compound	space group	case	experiment	functional	remark	result
HZO (HfZrO$_{4}$)	P$\bar{4}$m2	-	-	r2SCAN meta-GGA	-	volumetric mass density 8.25 g/cm3; formation energy with respect to competing phases 38 meV atom⁻¹; cohesive energy (E$_{coh}$) 7.64 eV atom⁻¹
cesium lithium tantalum oxide Cs$_{2}$LiTaO$_{4}$	Pca2$_{1}$	(012)-oriented surface	-	r2SCAN meta-GGA	may be polar	E$_{surf}$ 0.3 J/m²
rhodium zinc silicide Rh$_{8}$Zn$_{3}$Si$_{5}$	R3	-	-	r2SCAN meta-GGA	-	mean atomic volume 13 Å³ per atom
pyrochlore lead pyrotantalate	-	-	-	r2SCANh	without LO-TO splitting	highest phonon wavenumber at q = 0 (without LO–TO splitting) 860 cm-1
BeB$_{38}$As$_{38}$Te	P3	-	-	HSE06 hybrid DFT	-	computed band gap 1.8 eV
stannic oxide (SnO$_{2}$)	Pnma	-	SnO2 (P42/mnm): band gap = 3.5 eV (approximate); SnO2 (cassiterite, P42/mnm): density = 7.02 g/cm³	HSE06 hybrid DFT	-	computed minimum direct band gap 3.37 eV; volumetric mass density 6.31 g/cm3
(211) LiNiAsO$_{4}$ surface	Imma	-	-	r2SCAN+U	-	E$_{surf}$ 1.2 J/m²
Ag$_{2}$Ti$_{2}$VO$_{6}$(PO$_{4}$)	Pna2$_{1}$	-	-	r2SCAN+rVV10	-	bulk modulus 64 GPa
Ni-Cu-Be compound NiCu$_{3}$Be$_{4}$	Im$\bar{3}$m	(310)-oriented surface, spin-paired calculation	-	r2SCAN meta-GGA	-	E$_{surf}$ 2.3 J/m²
TlCaTiNbO$_{6}$	R3	-	-	r2SCAN meta-GGA	-	total magnetic moment per atom 0.0 μB/atom
silver platinum oxide Ag$_{2}$PtO$_{3}$	C2/m	(010)-oriented surface	-	r2SCAN meta-GGA	may be polar	E$_{surf}$ 0.8 J/m²
MgTiNi2Bi2	I-42d	-	-	r2SCAN meta-GGA	-	volumetric mass density 8.86 g/cm3; formation energy with respect to competing phases 0 meV atom⁻¹; cohesive energy (E$_{coh}$) 3.70 eV atom⁻¹
pseudobrookite Sc$_{2}$TiO$_{5}$	-	-	-	r2SCAN meta-GGA	-	optical dielectric constant 4.44; lowest optical phonon frequency at Γ 102 cm-1; maximum zone-center phonon frequency with LO-TO splitting 861 cm-1; average frequency of the IR-active modes 231 cm-1; smallest principal static dielectric constant 12.6
calcium iron nickel antimonide CaFe$_{3}$NiSb$_{12}$	R$\bar{3}$	temperature: 300	-	Boltzmann equation in PET-MAD, on a structure that the potential relaxed and DFT didn't	-	average lattice thermal conductivity at 300 K from the Boltzmann transport equation with a machine-learned potential 4.25 W m-1 K-1; MLIP-BTE lattice thermal conductivity κ$_{L}$ in the best-conducting direction at 300 K 5.00 W m-1 K-1; κ$_{L}$ along the lowest-κ direction at 300 K (MLIP, BTE) 3.87 W m-1 K-1; max-to-min anisotropy ratio of the phonon thermal conductivity at 300 K from BTE calculations with a machine-learned force field 1.29; direction-averaged LTC in the isotopically pure limit at 300 K (MLP-based phonon BTE) 4.27 W m-1 K-1; mean relative phonon linewidth at 300 K (BTE, machine-learning potential) 1.30 %
CdSc4InO8	F-43m	-	-	r2SCAN meta-GGA	-	G-modulus 48 GPa; Young's modulus of elasticity 131 GPa
Cu$_{7}$B$_{6}$Se$_{6}$	P$\bar{1}$	-	-	r2SCAN meta-GGA	-	heat of formation -0.2 eV atom⁻¹
Ti$_{3}$GeO$_{8}$	P$\bar{4}$m2	-	-	r2SCAN meta-GGA	-	CBM effective mass 0.80 mₑ
CIPS (CuInP2S6)	Cc	(001) surface	-	r2SCAN+rVV10	-	E$_{surf}$ 0.2 J/m²
Fe-Co-Ni-Pt compound Fe$_{2}$CoNi$_{3}$Pt$_{3}$	C2	(20$\bar{1}$)-oriented surface	-	r2SCAN meta-GGA	-	WF 5.0 eV
K$_{5}$MnZrNbO$_{5}$F$_{6}$	P$\bar{4}$2$_{1}$m	-	-	r2SCAN+rVV10	-	heat of formation -3.1 eV atom⁻¹
Cs$_{2}$HfWB$_{2}$O$_{9}$	P2$_{1}$2$_{1}$2$_{1}$	-	-	HSE06 hybrid DFT	-	computed band gap 5.7 eV
Lu3Mg2AlTi2O12	I41/acd	-	-	r2SCAN meta-GGA	-	total magnetic moment per atom 0.0 μB/atom
molybdic oxide (MoO$_{3}$)	R3c	gap: G0W0, wavelength: 193, thickness: 500	-	r2SCAN+U	-	computed Kane energy at the minimum direct band gap 0.02 eV
lithium titanium nitride LiTi$_{5}$N$_{6}$	C2/m	-	-	GGA-PBEsol	-	G-modulus 198 GPa; Young's modulus of elasticity 477 GPa